Calculated properties

With RPBE at r2SCAN's lattice, we obtain for C_Al in sapphire (aluminum oxide) (charge 0, C3 symmetry, local vibrational mode: the only one, 2-fold degenerate) (remark: its lab check passed, but had no case like this) an ω_harm of 1055 cm^-1. With r2SCAN + SOC, we obtain for Ag3O (P-31m) (r2SCAN structure) (remark: it has a gap, or nearly one, in some functional, so may be no metal) a product of bulk resistivity and electron mean free path for current along a, with constant mean free path of 70.3 ×10⁻¹⁶ Ω m², a c-axis ρ₀λ figure of merit in the constant-mean-free-path approximation of 51.8 ×10⁻¹⁶ Ω m² and a ρ0λ from the directionally averaged conductivity in the constant-mean-free-path approximation of 62.8 ×10⁻¹⁶ Ω m². Calculations on gaseous ScMe⁺ (doublet, cation of: methylscandium) with ωB97X-D3(BJ) yield a Hirshfeld charge on Sc of 1.14 e, a Hirshfeld charge on the CH₃ ligand of -0.14 e, a spin population (Hirshfeld) of the scandium atom of 1.00 and a Hirshfeld spin population ρs(CH₃) of 0.00. Calculations on NiSi (Pnma) (MnP-type structure, axes b < a < c, in biaxial tension in (010), equal strains in the plane, free along its normal) with DFT (r2SCAN) yield a strain along the plane normal under 0.8% biaxial strain of -1.1 %, a strain along the plane normal under 2% biaxial strain of -2.8 %, a strain along the plane normal under 2.5% biaxial strain of -3.6 %, a strain along the plane normal under 2.8% biaxial strain of -4.1 %, a strain along the plane normal under 3% biaxial strain of -4.6 % and a strain along the plane normal under 3.5% biaxial strain of -5.6 %. Calculations on a Ga atom (bonded to 5 O; 3.79 Å from the defect) at an O vacancy (charge 0; the missing O was bonded to 3 Ga; nearest metals Ga at 1.6 Å, Ga at 1.6 Å, Ga at 2.4 Å, Ga at 3.2 Å and Zn at 3.4 Å) in a-In–Ga–Zn–O with cation ratio In:Ga:Zn = 1:2:1 with LAK on r2SCAN geometries (remark: such values missed their lab check; a learned potential made the glass) yield a ⁷¹Ga C_Q of 10.1 MHz. Calculations on a C atom (in C6H18HfN3; bonded to 3 H and N; one of 6 alike) of the adsorbed product of the step Hf(NMe2)4 → Hf(NMe2)3* + NMe2* on pristine GaN (10-10) facet (adsorbed at a surface density of 1.01 × 10¹⁴ per cm²) with PBEsol ΔSCF on r2SCAN+rVV10 geometries (remark: not checked against measurements; the product may have lower forms) yield a C 1s ΔBE (ref.: C bound to 3 H and 1 N in gaseous Hf[N(CH3)2]4) of 0.36 eV. With DFT (r2SCAN), we obtain for an O atom (neighbours Zn at 1.95 Å (which has 4 O), Zn at 1.98 Å (4 O), Zn at 2.02 Å (4 O), In at 2.27 Å (4 O); 2.96 Å from the defect) at an O vacancy (charge +1; the missing O was bonded to 2 In and 1 Zn; nearest metals Zn at 1.8 Å, In at 2.2 Å, In at 2.3 Å, Zn at 3.2 Å and Zn at 3.3 Å) in amorphous In-Zn oxide (In:Zn = 1:3) (remark: a learned potential made the glass; it may ionize in a larger cell; this form is never the stable one in HSE06) a s-channel spin population in the atom's projector augmented-wave sphere of 0.007 electrons and a p component of the local spin magnetization in the PAW sphere of 0.059 electrons. With transition-state theory on HSE06-D3(BJ)//r2SCAN+rVV10, we obtain for the reaction SiH3CH3(g) → SiH3* + CH3* (dissociative adsorption) at the two atoms of one dimer (bare Ge and bare Ge) on otherwise H-terminated Si(001)-(2×1) (2.36 nm² surface cell) (remark: r2SCAN+rVV10 missed its lab check on barriers) a log10 of the reaction rate per free site in s⁻¹ from the gas at 1 Torr and 400 °C of -5.4, a log10 of the reaction rate per free site in s⁻¹ from the gas at 1 Torr and 600 °C of -3.7, a log10 of the reaction rate per free site in s⁻¹ from the gas at 1 Torr and 800 °C of -2.6, a log10 of the reaction rate per free site in s⁻¹ from the gas at 1 Torr and 1000 °C of -1.7, a log10 of the rate coefficient in s⁻¹ for crossing the barrier out of the adsorbed state at 400 °C of 1.1 and a log10 of the rate coefficient in s⁻¹ for crossing the barrier out of the adsorbed state at 600 °C of 3.7.